First-principles data

We ran HSE06 on r2SCAN geometries on an O atom (bonded to 2 Ga and 1 Zn at 1.86 to 1.96 Å) in amorphous ternary oxide containing gallium and zinc in a mole ratio of 1 to 1 (melt-quench model no. 2, without defects) (remark: such values missed their lab check; a learned potential made the glass) and found that its ¹⁷O NMR quadrupolar coupling parameter C_Q is 5.03 MHz. We ran HSE06 on r2SCAN geometries on an O atom (bonded to 2 In and 2 Zn; 2.49 Å from the defect) at interstitial H (charge -1; as H on metal; nearest metals Zn at 1.7 Å, In at 1.9 Å, In at 2.6 Å, Zn at 2.7 Å and In at 3.0 Å) in amorphous In-Ga-Zn-O (In:Ga:Zn = 2:1:1) (remark: such values missed their lab check; a learned potential made the glass; usually not the lowest form at this charge) and found that its ¹⁷O NMR quadrupolar coupling parameter C_Q is 3.19 MHz. When an O atom (bonded to 1 Ga and 3 Zn at 1.85 to 2.07 Å) in amorphous ternary oxide containing gallium and zinc in a mole ratio of 1 to 2 (melt-quench model no. 1, without defects) is calculated with LAK on r2SCAN geometries (remark: such values missed their lab check; a learned potential made the glass), the ¹⁷O NMR quadrupolar coupling parameter C_Q is -2.18 MHz. We ran r2SCAN on an O atom (bonded to 3 In and 1 Ga at 1.84 to 2.55 Å) in amorphous ternary oxide containing indium and gallium in a mole ratio of 1 to 5 (melt-quench model no. 2, without defects) (remark: such values missed their lab check; a learned potential made the glass) and found that its ¹⁷O NMR quadrupolar coupling parameter C_Q is 2.50 MHz and its asymmetry parameter of the nuclear quadrupole interaction is 0.62. When an O atom (bonded to 1 In, 1 Ga and 1 Zn at 1.80 to 2.06 Å) in reduced-density amorphous InGaZnO$_4$ (ρ = 4.75 g cm⁻³) (melt-quench model no. 4, without defects) is calculated with r2SCAN with semicore states (remark: such values missed their lab check; a learned potential made the glass), the ¹⁷O NMR quadrupolar coupling parameter C_Q is 4.28 MHz. When an O atom (bonded to 4 In at 2.15 to 2.31 Å) in amorphous In-Ga-Zn oxide (In:Ga:Zn = 3:1:1) (defect-free, quenched sample 2) is calculated with LAK on r2SCAN geometries (remark: such values missed their lab check; a learned potential made the glass; the sign means little, as η is near 1), the ¹⁷O NMR quadrupolar coupling parameter C_Q is -1.82 MHz. When an O atom (bonded to 2 In and 1 Ga; 2.61 Å from the defect) at interstitial H (charge -1; as H on metal; nearest metals Ga at 1.6 Å, Ga at 2.0 Å, Zn at 2.6 Å, Zn at 3.1 Å and In at 3.3 Å) in amorphous In-Ga-Zn-O (In:Ga:Zn = 2:1:3) is calculated with HSE06 on r2SCAN geometries (remark: such values missed their lab check; a learned potential made the glass; usually not the lowest form at this charge), the ¹⁷O NMR quadrupolar coupling parameter C_Q is 5.02 MHz. When an O atom (bonded to 3 In; 2.54 Å from the defect) at an O vacancy holding one H (charge -1; as H on metal; the missing O was bonded to 2 In and 2 Ga; nearest metals Ga at 1.8 Å, Ga at 2.2 Å, In at 2.3 Å, In at 2.3 Å and Ga at 3.4 Å) in amorphous In-Ga-Zn-O (In:Ga:Zn = 4:1:1) is calculated with r2SCAN (remark: such values missed their lab check; a learned potential made the glass; the structure isn't a minimum in HSE06; it may ionize in a larger cell; metals trap two of the electrons, and in HSE06 such forms are almost never as stable as charge +1), the ¹⁷O NMR quadrupolar coupling parameter C_Q is 4.80 MHz and the asymmetry parameter of the nuclear quadrupole interaction is 0.18. We ran r2SCAN on an O atom (bonded to 2 In and 1 Ga at 1.82 to 2.13 Å) in amorphous In-Ga-Zn oxide (In:Ga:Zn = 4:2:3) (defect-free, quenched sample 6) (remark: such values missed their lab check; a learned potential made the glass) and found that its ¹⁷O NMR quadrupolar coupling parameter C_Q is 4.62 MHz and its asymmetry parameter of the nuclear quadrupole interaction is 0.17. When an O atom (bonded to 1 In and 2 Ga at 1.83 to 2.10 Å) in amorphous In-Ga-Zn-O (In:Ga:Zn = 1:3:2) (melt-quench model no. 5, without defects) is calculated with HSE06 on r2SCAN geometries (remark: such values missed their lab check; a learned potential made the glass), the ¹⁷O NMR quadrupolar coupling parameter C_Q is 4.91 MHz. We ran r2SCAN on an O atom (of a hydroxyl; neighbours Zn at 1.99 Å (which has 4 O), In at 2.28 Å (6 O), In at 2.38 Å (4 O); H at 0.975 Å; 0.97 Å from the defect) at interstitial H (charge -1; as a hydroxyl; nearest metals Zn at 2.4 Å, In at 2.6 Å, In at 2.8 Å, In at 2.9 Å and In at 3.1 Å) in amorphous In-Ga-Zn-O (In:Ga:Zn = 5:1:6) (remark: such values missed their lab check; a learned potential made the glass; metals trap two of the electrons, and in HSE06 such forms are almost never as stable as charge +1; includes a lasting rearrangement of the glass) and found that its ¹⁷O NMR quadrupolar coupling parameter C_Q is -5.44 MHz and its asymmetry parameter of the nuclear quadrupole interaction is 0.57. When an O atom (bonded to 1 In and 2 Ga at 1.80 to 2.14 Å) in amorphous In-Ga oxide (In:Ga = 1:2) (defect-free, quenched sample 2) is calculated with r2SCAN with semicore states (remark: such values missed their lab check; a learned potential made the glass), the ¹⁷O NMR quadrupolar coupling parameter C_Q is 5.11 MHz. When an O atom (bonded to 4 In; 3.87 Å from the defect) at an O vacancy (charge 0; the missing O was bonded to 2 In and 1 Ga; nearest metals In at 1.7 Å, In at 1.8 Å, Ga at 2.2 Å, In at 3.6 Å and Zn at 3.8 Å) in amorphous In-Ga-Zn-O (In:Ga:Zn = 10:1:1) is calculated with r2SCAN (remark: such values missed their lab check; a learned potential made the glass; it may ionize in a larger cell), the ¹⁷O NMR quadrupolar coupling parameter C_Q is 1.49 MHz and the asymmetry parameter of the nuclear quadrupole interaction is 0.35. We ran LAK on r2SCAN geometries on an O atom (bonded to 2 In and 1 Ga; 3.73 Å from the defect) at interstitial H (charge -1; as a hydroxyl; nearest metals Ga at 2.4 Å, In at 2.4 Å, Ga at 2.4 Å, In at 2.7 Å and Ga at 2.7 Å) in amorphous ternary oxide containing indium and gallium in a mole ratio of 2 to 1 (remark: such values missed their lab check; a learned potential made the glass; the structure isn't a minimum in HSE06; metals trap two of the electrons, and in HSE06 such forms are almost never as stable as charge +1) and found that its ¹⁷O NMR quadrupolar coupling parameter C_Q is 5.29 MHz. When an O atom (bonded to 2 In, 1 Ga and 1 Zn at 1.98 to 2.18 Å) in amorphous In-Ga-Zn oxide (In:Ga:Zn = 5:1:3) (defect-free, quenched sample 3) is calculated with HSE06 on r2SCAN geometries (remark: such values missed their lab check; a learned potential made the glass), the ¹⁷O NMR quadrupolar coupling parameter C_Q is 1.73 MHz. When an O atom (bonded to 1 In and 2 Ga; to 2 In and 2 Ga without the defect; 2.94 Å from the defect) at an O vacancy (charge +2; the missing O was bonded to 2 In and 1 Ga; nearest metals In at 2.5 Å, In at 2.6 Å, Ga at 2.9 Å, Ga at 3.1 Å and In at 3.5 Å) in amorphous ternary oxide containing indium and gallium in a mole ratio of 3 to 1 is calculated with LAK on r2SCAN geometries (remark: such values missed their lab check; a learned potential made the glass), the ¹⁷O NMR quadrupolar coupling parameter C_Q is 5.14 MHz.